First-principles data

compound	space group	system	theory	remark	result
amorphous InGaZnO4 with 6.9 OH/nm²	-	band of the Al-Cl stretch of Cl bonded to Al (one mode per cell) at the reacting site before the step O-AlCl2* + H2O → O-AlCl(OH)* + HCl (earlier: AlCl3 monomer binds at O-H and loses Cl as HCl), in-plane cell area of 1.2 nm²	GGA-PBEsol	not checked against measurements; one small patch, and a learned potential made the glass	IR band intensity per simulation cell (electric field along the surface normal) 43 km/mol
silylated SiO2 (α-cristobalite, (101) face) with 2.4 –OSi(CH₃)₃ and 2.4 residual OH per nm²	-	Hf atom (in a molecule with no bond to the surface; bonded to O and 11 C) of intact adsorbed Hf(MeCp)2Me(OMe), θ = 0.61 nm⁻²	r²SCAN ΔSCF on r²SCAN+rVV10 geometries	not checked against measurements; one of several forms of this termination; less sure for a transition metal in a compound	core-level Hf 4f7/2 binding-energy shift (relative to Hf bonded to O and 11 C in gaseous Hf(MeCp)2Me(OMe)) -0.72 eV; initial-state part of the Hf 4f7/2 shift (relative to Hf bonded to O and 11 C in gaseous Hf(MeCp)2Me(OMe)) -0.14 eV; final-state (screening) part of the Hf 4f7/2 shift (relative to Hf bonded to O and 11 C in gaseous Hf(MeCp)2Me(OMe)) -0.58 eV
gaseous NO2	-	name: nitrogen dioxide	binary-encounter-Bethe (BEB) theory on G0W0 levels//ωB97X-D3(BJ)	not checked against measurements	rate coefficient for ionization by electron impact (Maxwell–Boltzmann distribution, k_BT_e = 2 eV) 2.9e-17 m³/s; rate coefficient for ionization by electron impact (Maxwell–Boltzmann distribution, k_BT_e = 3 eV) 3.3e-16 m³/s; rate coefficient for ionization by electron impact (Maxwell–Boltzmann distribution, k_BT_e = 5 eV) 3e-15 m³/s; rate coefficient for ionization by electron impact (Maxwell–Boltzmann distribution, k_BT_e = 10 eV) 2e-14 m³/s
acetic acid-assisted hydrolysis of the Si-N bond of Si(NH2)3-N(SiH3)2 (a cluster model of silicon nitride) in aqueous solution	-	3 added explicit waters, c(etchant) = 1 mol/L, associative path instead of the lowest path located	LC-ωPBE-D3(BJ)/SMD//B3LYP-D4	this method missed its lab check; ωB97M-V's Si-N barriers are far below those from measured etch rates	Gibbs free energy barrier at 25 °C (largest rise from the reactants or any preceding minimum) 61.5 kJ/mol
the reaction SiHCl3* → SiCl3* + H* on Si-terminated Mo3Si(110) precovered with 11.8 N per nm²	-	1.35 nm² cell	harmonic transition-state theory on optB88-vdW//rev-vdW-DF2	the same calculation in rev-vdW-DF2 missed its lab check on clean surfaces' barriers; the surface itself rearranges; the layer rearranges into a lower form than its reference; the layer rearranges into a higher form than its reference, and a lower one may exist; the layer has a lower arrangement that the search missed; counts from the reactant's rearranged layer; may include a further rebuilding of the surface	log₁₀(k_−1/s⁻¹), reverse step, per site with θ = 1 for each reacting adsorbate, T = 300 °C -5.1
4H-carborundum	-	substitutional vanadium on the Si site complexed with substitutional S on the C site, 4H polytype, charge 0, Cs but nearly C3v symmetry, atom: the defect's S, with 3 Si and 1 V as neighbours	RPBE at r²SCAN's lattice	-	Einstein frequency along the stiffest axis (all other atoms fixed) 396 cm-1
Si–Ge bond cleavage in SiF3-Ge(SiH3)3 (a cluster model of SiGe) by HF2⁻ in aqueous solution	-	3 additional explicit water molecules, 1 M etchant, associative mechanism	ωB97M-V/C-PCM//B3LYP-D4	this method missed its lab check; the vibrations don't confirm a saddle	Gibbs free energy of the first transition state (Si-F bond formation) relative to the separated reactants at 25 °C 27.6 kJ/mol
aluminium nitride	-	substitutional Ag on the Al site (Ag_Al), charge 0, spin 1, about C1 symmetry, nucleus: Al with 4 N at 1.88 to 1.90 Å, 4.59 Å from the atom with the most spin	DD-PBE0 on HSE06 geometries	-	aluminum-27 nuclear quadrupole coupling eQV_zz/h 3.18 MHz; Voronoi spin population of the atom 0.000 electrons
V_O near the orthorhombic HfO2(100)/amorphous SiO2 interface	-	0.4 Å into the orthorhombic HfO2 from interface 2, at a site bonded to 2 Hf, Fermi level at the VBM of orthorhombic HfO2, against O2 molecules	HISS	one site in one model; not checked against measurements	defect formation energy in charge state +2 -3.80 eV; defect formation energy in charge state +1 1.52 eV; defect formation energy in charge state 0 6.78 eV; defect formation energy in charge state -1 12.97 eV; defect formation energy in charge state -2 18.96 eV
1.4×10²¹ cm⁻³ O-doped GaAlAs2 (P-4m2 host, As-site dopant fraction 6.25%)	-	ordered alloy, periodic array of neutral dopants, at the undoped r2SCAN lattice, site symmetry mm2, no spin-orbit coupling	TASK on r²SCAN geometries	not checked against measurements; another form is close in energy, and other methods may prefer it	theoretical mean energy of the second-lowest majority-spin in-gap impurity band relative to the VBM 1.76 eV; theoretical bottom of the second majority-spin impurity band from the bottom of the gap, above the valence-band edge 1.58 eV; theoretical second-lowest majority-spin in-gap impurity band, top above E_VBM 1.99 eV; occupation of the second-lowest majority-spin in-gap impurity band 0.0 %; share on O of the second-lowest majority-spin impurity band in the gap 3 %; percentage of the second-lowest-energy majority-spin dopant-induced gap band residing on atoms next to oxygen 49 %
corundum (Al2O3)	-	Bi on Al's site, charge +2, no free-carrier scattering, averaged over directions	HSE06 (partly with r²SCAN force constants) + T-matrix and Boltzmann transport	the same calculation in r2SCAN missed its lab check on dopants that give free carriers; the defect's scattering is probably a little low; may not be converged in the phonon mesh	lattice thermal conductivity at 300 K for a defect concentration of 1 × 10¹⁷ cm⁻³ 37.3 W/m·K; phonon thermal conductivity at 300 K and a defect density of 1 × 10¹⁸ cm⁻³ 36.9 W/m·K; lattice thermal conductivity (LTC) with 1 × 10^19 defects/cm^3 at T = 300 K 34.0 W/m·K; lattice thermal conductivity κL (300 K, 1e20 defects/cm³) 23.7 W/m·K; κL at 300 K with 1 × 10²¹ defects/cm³ 9.43 W/m·K
Ga–N bond cleavage in Ga(NH2)2(NH3)-NHGa(NH2)2(NH3) (a cluster model of GaN) by HF in aqueous solution	-	3 added explicit waters, c(etchant) = 1 mol/L, via initial addition of the new group to the metal	ωB97M-V/SMD//B3LYP-D4	this method missed its lab check; includes the metal's uptake of water; the metal may hold too few waters; forms with a further bridge, which can be much lower, were left out	Gibbs energy change ΔG for forming the prereaction complex from the separated reactants at 25 °C -172.1 kJ/mol; Gibbs free energy of the first transition state (Ga-F bond formation) relative to the separated reactants at 25 °C -129.1 kJ/mol; relative free energy of the pre-cleavage intermediate carrying a new non-aqua ligand on the metal (25 °C, sum of isolated reactants set to zero) -150.4 kJ/mol; ΔG_TS2 relative to the free reactants (Ga-N breaking, T = 25 °C) -113.0 kJ/mol; ΔG(separated reactants → product complex) at 25 °C -162.1 kJ/mol
reaction ScCp2Cl* + Si* → ScCp2* + SiCl* on Sc/Si-terminated ScSi(010) (axes c < a < b)	-	-	optB88-vdW//rev-vdW-DF2	this method puts whole depositions too far uphill; a bond is so stretched that an adsorbate may be little more than its pieces	reaction energy at infinite separation of the adsorbed species 1.12 eV
first transition state for hydrolysis of the Al-As bond of the AlAs cluster model AlCl2(H2O)-AsH2 in aqueous solution	-	3 further explicit waters, in pure water, hydrolysis; at this point: H transfer	ωB97M-V/SMD//B3LYP-D4	-	Wiberg bond index of the Al–As bond to the leaving group 0.73; IAO charge on the central Al atom 1.03 e; IAO partial charge of the leaving arsenic atom 0.03 e
GaSb	F-43m	recoiling Sb atom, bonded to 4 Ga, 144-atom cell at 0 K, kicked about 3° off [-1-1-1], 3° from pointing at a bonded neighbour, on a line that passes 0.1 Å from the Ga atom 2.6 Å ahead	r²SCAN molecular dynamics	-	peak kinetic energy of any non-PKA atom (6.91 eV recoil) 4.3 eV; peak kinetic energy of any non-PKA atom (7.57 eV recoil) 4.8 eV; peak kinetic energy of any non-PKA atom (8.29 eV recoil) 5.3 eV
aqueous [Ag(C2O4)(OH)]²⁻	-	linear, singlet, ligand bound by 1 carboxyl O; ligand, in any protonation state: oxalate	ωB97M-V/SMD//B3LYP-D4 with no outer waters	-	IAO partial charge of Ag 0.64 e; IAO charge of oxalate -1.83 e; IAO charge on the hydroxide ligand -0.81 e; q_IAO(most positive H) 0.365 e
gas-phase ligand exchange between GaHF2 and SiH4 to form GaH2F and SiH3F	-	-	transition-state theory with Eckart tunneling on ωB97M-V//ωB97X-D3(BJ)	not checked against measurements	base-10 logarithm of the limiting high-pressure rate constant k∞ in cm³ molecule⁻¹ s⁻¹ at 100 °C -16.5; base-10 logarithm of the limiting high-pressure rate constant k∞ in cm³ molecule⁻¹ s⁻¹ at 200 °C -15.7; base-10 logarithm of the limiting high-pressure rate constant k∞ in cm³ molecule⁻¹ s⁻¹ at 300 °C -15.2; base-10 logarithm of the limiting high-pressure rate constant k∞ in cm³ molecule⁻¹ s⁻¹ at 400 °C -14.8
bixbyite yttrium(III) oxide	-	O-H pair (O_i–H_i), charge -1, C1 symmetry, local vibrational mode: the 2nd highest of 5, a bend or wag of H across its bond to O	HSE06 at r²SCAN's lattice	-	harm. freq. 1698 cm-1
antiparallel bilayer of H-WTe2 on GaS midway between AbbA BaB and AbbA CbC stacking	-	registry given bottom first, anions in caps, strained to a shared lattice constant a	HSE06-D3(BJ) on r²SCAN+rVV10 geometries	not checked against measurements; sensitive to the layer spacing, which this method didn't relax	relative energy ΔE referenced to AbbA BaB stacking 32.18 meV per unit cell
(01-12) GaF3 at the fivefold site	-	ligand transfer F* + NbCl5 → Cl* + NbFCl4, which hands Cl to a top Ga atom (originally bonded to 5 F), surface area of 2.01 nm² per cell	rev-vdW-DF2//r²SCAN+rVV10	r2SCAN+rVV10 missed its lab check on barriers; a lower path may exist; no saddle was found; the ligand ends on another atom	activation barrier relative to the adsorbed state 0.98 eV
step Al(N(CH3)2)3* ⟶ Al(N(CH3)2)2* + N(CH3)2* over Al-terminated RuAl(100) bearing 16.1 × 10¹⁴ O atoms cm⁻²	-	in-plane cell area 1.61 nm²	RPBE//rev-vdW-DF2	the surface itself rearranges; the layer rearranges into a lower form than its reference; counts from the reactant's rearranged layer; the top may be too high, as its layer is in a higher form than the reactant's; may include a further rebuilding of the surface; only an estimate, as no saddle converged	barrier height from the adsorbed reactant to the transition state 1.27 eV
amorphous In-Ga-Zn oxide (In:Ga:Zn = 2:1:2)	-	Zn atom (neighbours O at 1.92, 1.95 and 2.08 Å; H at 1.62 Å; nearest metal In at 2.83 Å; 1.62 Å from the defect) at an O vacancy holding one H (charge -1; as H on metal; the missing O was bonded to 3 In and 1 Zn; nearest metals In at 1.8 Å, In at 2.2 Å, Zn at 2.2 Å, In at 2.3 Å and Zn at 3.7 Å)	HSE06 ΔSCF on r²SCAN geometries	not checked against measurements; a learned potential made the glass; it may ionize in a larger cell; metals trap two of the electrons, and in HSE06 such forms are almost never as stable as charge +1; without the cell's charged background, about 0.2 eV higher per unit of positive charge	Zn 2p core-level binding energy shift relative to the Zn average in the defect-free film 0.12 eV
SiO2 on Si0.5Ge0.5(001) strained to Si	-	Si dangling bond (backed by two Si and one Ge, a centre of the Pb family) near the interface, 0.9 Å into the Si0.5Ge0.5 from interface 1, total charge 0, reaction: Si-H → bare Si + H in a nearby bond	r²SCAN + transition-state theory with a kT/h prefactor	one path at one site in one model; more than one step, with one saddle converged; the same calculation in HSE06 missed its lab check	base-10 logarithm of the zero-point-corrected forward rate in s⁻¹ at 125 °C -17.7; base-10 logarithm of the zero-point-corrected forward rate in s⁻¹ at 400 °C -5.0
near-interface O vacancy with 2 N substituting for 2 adjacent O in model 2 of a-SiO2 on a-InGaZnO4	-	0.5 Å into the a-InGaZnO4 from interface 2	HISS	one site in one model; involves a charge at which two N have bonded as N2 or its anion; a nearby site is lower; a lower state of another sort isn't counted; the defect moves or rebonds away from this site; includes a wider rearrangement of the stack; an unsure charge correction; the same calculation in HSE06 missed its lab check	defect level (+3/0) above EV of a-InGaZnO4 2.55 eV
hexagonal lanthanum(III) oxide	#164	O-H pair (O_i–H_i), charge +1, at a 6-fold site of O, C1 symmetry, atom: the defect's H, with 1 O and 3 La as neighbours	r²SCAN	-	Einstein frequency along the stiffest axis (all other atoms fixed) 3409 cm-1; Einstein-oscillator wavenumber ν̃_E for one atom vibrating along its second-stiffest axis in an otherwise rigid lattice 1125 cm-1; Einstein wavenumber along the softest principal axis (all other atoms fixed) 525 cm-1
near-interface V_O plus Cl for Al2O3 on As-terminated In0.5Ga0.5As(001)	-	1.0 Å inside the amorphous Al2O3 layer from interface 1, the top As-terminated (001) In0.5Ga0.5As face	HSE	one site in one model; includes a wider rearrangement of the stack; not checked against measurements	detachment energy of chlorine as a free atom, with the charge state staying at 0 1.58 eV; binding energy with respect to free atomic chlorine (positive if favorable) for a Fermi level at the In0.5Ga0.5As valence band edge 2.46 eV; binding energy relative to an isolated Cl atom with the Fermi level at midgap of In0.5Ga0.5As (positive = bound) 2.20 eV; Cl binding energy Eb (free-atom reference, positive if bound, EF at the In0.5Ga0.5As CBM) 1.94 eV
amorphous Ga-Zn-O with Ga:Zn = 2:1	-	Ga atom (bonded to 4 O; 3.26 Å from the defect) at interstitial H (charge -1; as H on metal; nearest metals Ga at 1.6 Å, Zn at 1.8 Å, Ga at 2.9 Å, Ga at 3.2 Å and Zn at 3.2 Å)	r²SCAN	not checked against measurements; a learned potential made the glass; usually not the lowest form at this charge; without the cell's charged background, about 0.2 eV higher per unit of positive charge; with the core hole its sign may differ	initial-state ΔBE(Ga 1s) vs. the Ga mean in the defect-free film -0.08 eV; initial-state contribution to the Ga 1s binding energy shift, referenced to the same atom with no defect present -0.20 eV
amorphous In-Zn oxide (In:Zn = 2:1)	-	In atom (bonded to 6 O at 2.09 to 2.42 Å), defect-free, quenched sample 3	r²SCAN with semicore states	such values missed their lab check, which had only other elements; a learned potential made the glass	¹¹⁵In quadrupole coupling C_Q (eQV_zz/h) -227 MHz
C on Si's site near the interface of nitrided SiO2 on the polar faces of 4H-SiC	-	0.7 Å into the 4H-SiC from interface 1, the Si face, (0001), of 4H-SiC against nitrided SiO2, at a site bonded to 3 C + 1 N	HSE	one site in one model; a metastable level; this method missed its lab check	defect level (-1/-2) above EV of a-SiO2 5.67 eV; depth of the (-1/-2) defect level below the conduction band edge of amorphous SiO2 1.81 eV
a free-standing (001) film of 6 cation layers cut from monoclinic (P21/c) ZrO2	-	2×1 cell, bare, doped with 1 Be for Zr and 1 O vacancy per 54 Å² cell, dopants in the middle layers	r²SCAN+rVV10	not checked against measurements; the doped film is only metastable	layer-resolved mean bond-vector change on doping, cation layer 1 from either surface, face-averaged 0.13 Å; layer-resolved mean bond-vector change on doping, cation layer 2 from either surface, face-averaged 0.19 Å; layer-resolved mean bond-vector change on doping, cation layer 3 from either surface, face-averaged 0.42 Å
zinc(II) oxide	-	substitutional Pd on the Zn site (Pd_Zn), global-minimum configuration found for each charge state	HSE	not checked against measurements	V_rel (q = -1, EF = VBM) 6.0 Å3; defect relaxation volume in charge state -1 at EF = E_CBM 3.4 Å3; sensitivity of the defect formation energy to biaxial tensile strain in the (001) plane, charge state -1, electron chemical potential at the VBM -89 meV/%; strain derivative of the defect formation energy for uniaxial stress along [100] (tensile strain positive), charge state -1, EF at the VBM, minimum over defect orientations -50 meV/%; formation energy change per unit tensile strain under [100] uniaxial stress, highest value over orientations, q = -1, EF at the valence band maximum -13 meV/%
polar orthorhombic (Pca21) Hf0.5Zr0.5O2	-	(011) film at -2% biaxial strain, one quasi-random Hf16Zr16O64 cell, uniform polarization reversal with oxygen crossing the cation planes, through Pbcm	DFT-LDA	the same calculation in r2SCAN+rVV10 missed its lab check; real films switch at far lower fields	intrinsic Ec from the steepest slope of the path (forward) 19.5 MV/cm; homogeneous-switching coercive field from the path's steepest slope, backward 19.6 MV/cm